DFT results

Formula & Symmetry & Case & Theory & Remark & Result \\
\hline
La2NiGa & P21/m & - & DFT (r2SCAN) & - & shortest Ni–Ga bond length 2.41 Å; shortest La–Ni bond length 2.59 Å \\
ZnRbSbBr6 & P312 & - & r²SCAN shifted to the HSE06 gap with spin–orbit coupling & - & direct absorption onset at α = 1 μm⁻¹ 3.41 eV; calculated absorption onset relative to the band gap 0.00 eV; direct absorption onset at α = 10 μm⁻¹ 3.57 eV; direct optical absorption coefficient α at λ = 589 nm 0.00 per μm; maximum theoretical PV efficiency for a 0.5-micrometer-thick absorber (direct absorption only) 1.6 % \\
Nb2EuBa3O9 & P-3m1 & - & DFT (r2SCAN) & - & 5p-projected electron count per Ba site in the occupied bands 5.9; centroid of the occupied Ba 5p PDOS (EF = 0) -14.16 eV; 5d-projected electron count per Eu site in the occupied bands 1.1; centroid of the occupied Eu 5d PDOS (EF = 0) -5.49 eV; 4f-projected electron count per Eu site in the occupied bands 6.7; centroid of the occupied Eu 4f PDOS (EF = 0) -0.34 eV \\
AuBiS2 & Pm & - & r²SCAN shifted to the HSE06 gap with spin–orbit coupling & - & static index of refraction (electronic only) 3.47; high-frequency relative permittivity 12.0; real refractive index (589 nm) 3.94; birefringence in the long-wavelength limit 0.464; Δn(589 nm) 0.646; direct absorption onset at α = 1 μm⁻¹ 1.14 eV \\
VTa3S6 & P6322 & - & DFT (r2SCAN) & - & E_coh (SOC) 5.82 eV atom⁻¹ \\
CrDy6Si2S14 & P1 & - & DFT (r2SCAN) & - & Vzz(Cr) -6.26 ×10²¹ V/m²; Cr quadrupolar asymmetry parameter ηQ 0.16; size of the Cr NMR quadrupolar coupling CQ 22.7 MHz; highest zero-field quadrupole resonance frequency of the Cr nuclei 11.4 MHz \\
Sr8GaRh3O16 & I-42m & - & DFT (r2SCAN) & - & volume 13.6 Å^3/atom \\
Cs2NaEuF6 & Fm-3m & 151Eu Mössbauer spectrum & DFT (r2SCAN) & - & Eu IS vs. EuF3 2.5 mm/s \\
Sm3Pm5N8 & R-3m & - & r²SCAN shifted to the HSE06 gap & 4f levels left out & calculated absorption onset relative to the band gap 0.09 eV; direct absorption onset at α = 10 μm⁻¹ 0.82 eV; direct optical absorption coefficient α at λ = 589 nm 24 per μm; maximum theoretical PV efficiency for a 0.5-micrometer-thick absorber (direct absorption only) 19.6 % \\
Na2CuMgF6 & P21/c & - & r²SCAN+U & - & 3d-projected electron count per Cu site in the occupied bands 9.1; occupied Cu 3d band centre relative to the VBM -2.98 eV; 2p-projected electron count per F site in the occupied bands 5.8; occupied F 2p band centre relative to the VBM -2.85 eV \\
Co6Fe6Y & Immm & - & DFT (r2SCAN) & - & calculated energy gap 0.00 eV \\
In2ZnCa & Cmcm & - & DFT (r2SCAN) & - & C44 8.1 GPa; C55 41.1 GPa; C66 19.5 GPa \\